Calculated properties

When the reaction Ni(iPr-amd)2* → Ni(iPr-amd)* + iPr-amd* on Al/Ni-terminated NiAl(110) (iPr-amd: N,N'-diisopropylacetamidinate) is calculated with harmonic transition-state theory on RPBE//rev-vdW-DF2 (remark: the reactant is unbound in this method, so this means little), the log10 of the forward rate coefficient in s⁻¹ at 200 °C is 10.1, the log10 of the forward rate coefficient in s⁻¹ at 300 °C is 10.6 and the log10 of the forward rate coefficient in s⁻¹ at 400 °C is 10.9.
When Si-Si scission by OH⁻(aq) (Si model cluster: Si(SiH3)F2-SiH3) (4 further explicit waters, etchant at 1 mol/L, associative path) is calculated with LC-ωPBE-D3(BJ)/SMD//B3LYP-D4 (remark: this method missed its lab check; the change with temperature is unreliable), the base-10 logarithm of the per-bond Eyring rate in s⁻¹ at 80 °C and an etchant concentration of 1 mol L⁻¹ is 4.2.
When N2O on Cl/Ir(111) at an Cl precoverage of 7.8 atoms/nm² (1.03 nm² cell) is calculated with RPBE//rev-vdW-DF2 (remark: the same calculation in rev-vdW-DF2 missed its lab check on clean surfaces; the search may have missed a lower arrangement of the layer), the chemisorption or physisorption energy (negative if bound) is 0.06 eV.
When a surface Hf atom (bonded to 6 O, and to N of the adsorbate; 0.8 Å below the adsorbate-free surface's top heavy atom; one of 2 alike) beside intact adsorbed Zr(NMe2)4 on pristine (-111) facet of m-HfO2 (coverage 0.76 per nm²) is calculated with r²SCAN ΔSCF on r²SCAN+rVV10 geometries (remark: its lab check passed, but had no case like this; its calibration, in a metal, may not carry over; less sure for a transition metal in a compound), the binding energy Eb of the hafnium 4f7/2 level with respect to the vacuum level of the surface without adsorbates (calibrated to one measured line) is 21.34 eV.
When an extra Ni atom in amorphous TiSi2O6 (charge 0, mean over cells' lowest sites) is calculated with HSE06 on r²SCAN geometries (remark: not checked against measurements; a learned potential made the glass; an electronic state is unsure), the solution energy relative to a free Ni atom is -1.84 eV.
When the reaction Te (adatom) + P (top layer) → Te (top layer) + P (adatom) (incorporation of an adatom) on clean GaP(110) slab (1.25 nm² cell) is calculated with r²SCAN+rVV10 (remark: not checked against measurements), the ΔE_inc, negative for favorable incorporation is 0.26 eV.
When an ordered alloy formed by replacing 1 out of every 16 W atoms with Ga in W [Im-3m] (neutral W15Ga cell of symmetry Pm-3m) is calculated with PBEsol, the mean a-axis lattice parameter in terms of the host cell is 3.148 angstrom.
When a defect pair of germanium substituting for aluminum and lanthanum substituting for aluminum (Ge_Al–La_Al) in alpha-Al2O3 [R-3c] (charge +2, spin 1/2, about C1 symmetry, nucleus: Al with 6 O at 1.78 to 2.24 Å, 2.24 Å from the atom with the most spin) is calculated with r²SCAN on HSE06 geometries (remark: the isotropic part lacks core polarization), the ²⁷Al Fermi contact coupling A_iso is -15.5 MHz and the ²⁷Al dipolar hyperfine coupling b (A∥ = a_iso + 2b) is -0.40 MHz.
We ran r2SCAN on F on O's site next to Zr on Y's site in cubic Y2O3 [Ia-3] (charge -2, on the Y site with 6 O at 2.25 to 2.33 Å) (remark: such values missed their lab check, which had only other elements; the ground state's spin is unsure) and found that its Y 3d initial-state CLS (binding-energy scale, perfect-crystal reference) of one atom at a distance of 5.0 Å from the defect centre is -0.58 eV and its Y 3d initial-state CLS (binding-energy scale, perfect-crystal reference) of one atom at a distance of 5.4 Å from the defect centre is -0.55 eV.
When a Hf adatom on Al(100) is calculated with PBEsol (remark: the same calculation in r2SCAN+rVV10 missed its lab check on metal adatoms), the adatom binding energy relative to the free atom (negative = bound) is -5.214 eV.
We ran harmonic transition-state theory on optB88-vdW//rev-vdW-DF2 on *Rh(CH2CHCH2)2 + *O → *Rh(CH2CHCH2) + *CH2CH(CH2)O on Rh(100) (remark: the same calculation in rev-vdW-DF2 missed its lab check on barriers; only an estimate, as no saddle converged) and found that its 200 °C forward rate constant per site at unit coverages, log10(k/s⁻¹) is 0.6, its 300 °C forward rate constant per site at unit coverages, log10(k/s⁻¹) is 2.6, its 400 °C forward rate constant per site at unit coverages, log10(k/s⁻¹) is 4.0 and its log10 of the reverse rate constant in s⁻¹ at 300 °C, per site at unit coverages is 8.3.
When a C atom (in a molecule with no bond to the surface; bonded to H and 2 C; one of 5 alike) of intact adsorbed benzaldehyde on SiO2 (amorphous, Si-CH3 coverage 4.1 nm⁻²) (coverage 0.69 per nm²) is calculated with r²SCAN ΔSCF on r²SCAN+rVV10 geometries (remark: not checked against measurements; one small patch, and a learned potential made the glass; at best metastable, as a reacted form is lower), the core-level C 1s binding-energy shift (relative to C bonded to H and 2 C in gaseous benzaldehyde, a mean over 5 such atoms) is -1.06 eV, the initial-state part of the C 1s shift (relative to C bonded to H and 2 C in gaseous benzaldehyde, a mean over 5 such atoms) is -0.19 eV and the final-state (screening) part of the C 1s shift (relative to C bonded to H and 2 C in gaseous benzaldehyde, a mean over 5 such atoms) is -0.87 eV.
We ran HSE06 on O interstitial in amorphous Ga-Zn-O (Ga:Zn = 5:1) (mean over sites) (remark: a learned potential made the glass; not checked against measurements, and a related check on crystals missed) and found that its (0/-2) transition level above the valence band is 1.72 eV.
When the gas-phase silylation Ti(CH3)2Cp2 + Si2H6 → Ti(SiH3)(CH3)Cp2 + SiH3CH3 is calculated with ωB97M-V//ωB97X-D3(BJ) (remark: not checked against measurements), the H(products) − H(reactants) at 298 K is -65.7 kJ mol⁻¹, the reaction free energy ΔG at 100 °C and 1 bar is -63.9 kJ mol⁻¹, the reaction free energy ΔG at 200 °C and 1 bar is -63.2 kJ mol⁻¹, the reaction free energy ΔG at 300 °C and 1 bar is -62.4 kJ mol⁻¹ and the reaction free energy ΔG at 400 °C and 1 bar is -61.6 kJ mol⁻¹.
When the aqueous cleavage of the Si-Si bond of SiH(OSiH3)2-SiH3 (a cluster model of silicon's native oxide) by acid hydrolysis with H3O⁺ (3 further explicit waters, etchant at 1 mol/L, an alternative to the lowest path found, direct path with no adduct) is calculated with r²SCAN-D4/SMD//B3LYP-D4 (remark: this method missed its lab check; probably too high, as the hydronium must stay beside the bond), the activation free energy at 25 °C (largest rise from the reactants or any earlier minimum) is 156.4 kJ mol⁻¹.
When 2H-MoTe2 (space group P63/mmc) with C replacing 2.08% of the Te atoms (5.4×10²⁰ cm⁻³) (bulk layered crystal, periodic array of neutral dopants, at the undoped r2SCAN+rVV10 lattice, no spin-orbit coupling) is calculated with LAK on r²SCAN+rVV10 geometries (remark: not checked against measurements), the shift caused by doping in the lowest of the levels split from the top of the valence band is -0.085 eV, the spectral weight carried by the lowest component of the split valence band maximum is 85 %, the shift of the second-lowest VBM sublevel (doped − undoped) is 0.708 eV and the share of the valence-band-edge spectral weight in the second-lowest split level is 8 %.
We ran ωB97M-V//ωB97X-D3(BJ) on the gas-phase dissociation Ti(CH2Ph)Cl3⁺ → TiCl3 + CH2Ph⁺ (remark: not checked against measurements) and found that its reaction energy for dissociation at 0 K is 0.67 eV.
We ran r2SCAN on W interstitial in a-GeS2 (charge +1, mean over cells' lowest sites) (remark: a learned potential made the glass; charge or spin leaves the guest in some cells; the guest binds to a flaw of the glass in some cells; an electronic state is unsure) and found that its Bader partial charge of tungsten is 1.77 e and its net magnetic moment (spin) is 1 μ_B.
When a defect pair of calcium substituting for gallium and tin substituting for gallium (Ca_Ga–Sn_Ga) in β-Ga2O3 [C2/m] (charge +1, spin 1/2, on the Ga site with 6 O at a mean 2.00 Å and the Ga site with 6 O at a mean 2.00 Å, about C1 symmetry, nucleus: Ga with 6 O at 1.93 to 2.06 Å, 2.06 Å from the atom with the most spin) is calculated with HSE06 (remark: the isotropic part lacks core polarization), the smallest-magnitude principal value of the ⁶⁹Ga hyperfine tensor is -44.3 MHz, the intermediate-magnitude principal value of the ⁶⁹Ga hyperfine tensor is -45.4 MHz and the ⁶⁹Ga A-tensor eigenvalue of largest magnitude is -46.6 MHz.
We ran r2SCAN on the H-N interstitial pair in Nb [Im-3m] (108-site supercell, 2.58 Å apart, sharing 2 host neighbours, H beside 4 Nb, N beside 6 Nb) and found that its relaxation volume difference ΔΩ_rel (pair minus sum of isolated defects) is -0.2 Å^3, its maximum host-atom displacement is 0.40 angstrom, its partial charge on hydrogen from Bader analysis is -0.66 e, its nearest H–Nb separation is 1.91 angstrom, its partial charge on nitrogen from Bader analysis is -1.70 e and its nearest N–Nb separation is 2.04 angstrom.
We ran r2SCAN on one added atom of niobium in Al3Nb [I4/mmm] (having taken the site of one Al, which it pushed off, D022 structure) and found that its Ω_rel (supercell size: 256 sites) is 27.7 Å^3 and its nearest defect atom–Al distance is 2.48 angstrom.
When W diffusion along the Σ3 (110) twist grain boundary in bcc Mo is calculated with PBEsol (remark: the same calculation in r2SCAN missed its lab check), the activation energy for diffusion along [1-12] (including any defect formation energy) is 3.93 eV, the activation energy for diffusion along [1-1-1] (including any defect formation energy) is 3.79 eV, the change in diffusion activation energy from bulk to boundary (direction of lowest activation energy) is -0.68 eV and the Qgb,min − Q_bulk + E_seg is -0.67 eV.
When H interstitial near the amorphous HfO2/amorphous Al2O3 interface (1.1 Å into the amorphous Al2O3 from interface 1, bonded to 1 O at charge +1, bonded to 1 Al + 1 Hf at charge -1, Fermi level at the VBM of amorphous HfO2, against H2 molecules) is calculated with HSE06 (remark: one site in one model; its depth differs with its charge; not checked against measurements), the defect formation energy in charge state +1 is -2.97 eV.
When a surface Ga atom (bonded to 3 N, and to O of the adsorbate; 0.1 Å below the adsorbate-free surface's top heavy atom) beside intact adsorbed Mo(CO)6 on clean (10-10) surface of GaN (coverage 1.01 per nm²) is calculated with r²SCAN+rVV10, the minimum bond distance r_min(Ga–N) is 1.86 angstrom, the longest Ga–N bond length is 1.94 angstrom and the d(Ga–O_ads) is 2.05 angstrom.